DFT results

crystal & symmetry & case & theory & result \\
\hline
Mg$_3$CdTe$_4$ & P$\bar{4}$m2 & rhodium dopant on a magnesium site (RhMg) & the study of a defect in HSE06 (with r²SCAN+rVV10's lattice and size correction) & defect's donor level by HSE06, below the conduction-band bottom 2.44 eV; defect's acceptor level by HSE06, above the valence-band top 1.71 eV; defect's deepest level by HSE06, from the nearer band edge 1.06 eV \\
scheelite-type YVO$_4$ & - & silver at an interstitial site (Ag$_{i}$) & the study of a defect in HSE06 (with r²SCAN's lattice and size correction) & defect's donor level by HSE06, below the conduction-band bottom 1.52 eV; defect's deepest level by HSE06, from the nearer band edge 1.52 eV \\
Cu2ZnGeTe3S & Cm & interstitial H & the study of a defect in HSE06 (with r²SCAN+rVV10's lattice and size correction) & defect's donor level by HSE06, below the conduction-band bottom 0.19 eV; defect's acceptor level by HSE06, above the valence-band top 0.45 eV; defect's deepest level by HSE06, from the nearer band edge 0.19 eV; formation energy of interstitial H⁺ at the valence-band top, from H2 gas, by HSE06 1.48 eV \\
ZnBe2Se3 & Cc & Sn on Se's site & the study of a defect in HSE06 (on r²SCAN's structures) & defect's donor level by HSE06, below the conduction-band bottom 2.28 eV; defect's acceptor level by HSE06, above the valence-band top 2.06 eV; defect's deepest level by HSE06, from the nearer band edge 1.47 eV \\